First-principles data

formula	symmetry	functional	result
terbium gold oxide (Tb3AuO6)	P-1	the study of doping limits (r2SCAN, against HSE06's band edges)	n-type Fermi-level limit below E_C 0.96 eV; p-type Fermi level limit above E_v 0.77 eV
CaB5O7F3	Cmc2_1	the study of doping limits (r2SCAN, against HSE06's band edges)	n-type Fermi-level limit below E_C 2.39 eV; p-type Fermi level limit above E_v 1.78 eV; doping limit (lesser of n-type and p-type) 1.78 eV
AgIn3As2Te2	P-4m2	the study of doping limits (r2SCAN, against HSE06's band edges)	n-type Fermi-level limit below E_C -0.42 eV
Tm2OS2	P2_1/c	the study of doping limits (r2SCAN, against HSE06's band edges)	n-type Fermi-level limit below E_C 0.01 eV; p-type Fermi level limit above E_v 0.11 eV
lutetium cadmium oxide (Lu2CdO4)	Fd-3m	the study of doping limits (r2SCAN, against HSE06's band edges)	n-type Fermi-level limit below E_C 0.618 eV; p-type Fermi level limit above E_v 1.62 eV
PbGe3S4	Pm	the study of doping limits (r2SCAN+rVV10, against HSE06's band edges)	n-type Fermi-level limit below E_C 0.604 eV
CuHgSI	Pna2_1	the study of doping limits (r2SCAN, against HSE06's band edges)	n-type Fermi-level limit below E_C 0.84 eV; p-type Fermi level limit above E_v 0.23 eV
MgGa2SiN4	I-42m	the study of doping limits (r2SCAN, against HSE06's band edges)	n-type Fermi-level limit below E_C 0.395 eV; p-type Fermi level limit above E_v 1.71 eV
3C-GaP	-	the study of doping limits (r2SCAN, against HSE06's band edges)	n-type Fermi-level limit below E_C -0.14 eV; max(n-type doping limit below CBM, p-type doping limit above VBM) -0.14 eV
lanthanum silver antimonide (La3Ag3Sb4)	I-43d	the study of doping limits (r2SCAN, against HSE06's band edges)	n-type Fermi-level limit below E_C 0.27 eV; p-type Fermi level limit above E_v -0.33 eV
rhenium phosphide (ReP3)	Pnma	the study of doping limits (r2SCAN, against HSE06's band edges)	n-type Fermi-level limit below E_C -0.41 eV; p-type Fermi level limit above E_v -1.20 eV
BeZnSi2P4	I-4	the study of doping limits (r2SCAN, against HSE06's band edges)	n-type Fermi-level limit below E_C -0.108 eV; p-type Fermi level limit above E_v 0.10 eV
Cu2SiS3	Cmc2_1	the study of doping limits (r2SCAN, against HSE06's band edges)	n-type Fermi-level limit below E_C 1.14 eV; p-type Fermi level limit above E_v -0.44 eV
strontium gold arsenide (SrAu2As4)	Fddd	the study of doping limits (r2SCAN, against HSE06's band edges)	n-type Fermi-level limit below E_C -0.37 eV
pyrite-type MgSe2	-	the study of doping limits (r2SCAN, against HSE06's band edges)	n-type Fermi-level limit below E_C 0.82 eV; p-type Fermi level limit above E_v -0.10 eV; doping limit (lesser of n-type and p-type) -0.10 eV
magnesium cadmium telluride (Mg4CdTe5)	P3m1	the study of doping limits (r2SCAN+rVV10, against HSE06's band edges)	n-type Fermi-level limit below E_C 0.21 eV
tantalum vanadium oxide (TaVO5)	P4/n	the study of doping limits (r2SCAN, against HSE06's band edges)	n-type Fermi-level limit below E_C -0.75 eV
magnesium zinc titanium oxide (MgZnTi2O6)	R3	the study of doping limits (r2SCAN, against HSE06's band edges)	n-type Fermi-level limit below E_C 0.75 eV; p-type Fermi level limit above E_v 2.16 eV
ternary skutterudite Co2Ge3Se3	-	the study of doping limits (r2SCAN, against HSE06's band edges)	n-type Fermi-level limit below E_C 0.114 eV; p-type Fermi level limit above E_v -0.71 eV
silver indium gallium selenide (Ag2InGaSe4)	I-4	the study of doping limits (r2SCAN+rVV10, against HSE06's band edges)	n-type Fermi-level limit below E_C 0.11 eV; p-type Fermi level limit above E_v -0.01 eV
Zn2Si2As3P	C2	the study of doping limits (r2SCAN+rVV10, against HSE06's band edges)	n-type Fermi-level limit below E_C 0.26 eV; p-type Fermi level limit above E_v -0.32 eV; max(n-type doping limit below CBM, p-type doping limit above VBM) 0.26 eV
CuHg2BS4	I-4	the study of doping limits (r2SCAN, against HSE06's band edges)	n-type Fermi-level limit below E_C 0.46 eV; p-type Fermi level limit above E_v 0.12 eV; doping limit (lesser of n-type and p-type) 0.12 eV
SrCaP2	P-62m	the study of doping limits (r2SCAN, against HSE06's band edges)	n-type Fermi-level limit below E_C -0.33 eV
half-Heusler HfNiSn	F-43m	the study of doping limits (r2SCAN, against HSE06's band edges)	n-type Fermi-level limit below E_C -1.01 eV; p-type Fermi level limit above E_v -0.64 eV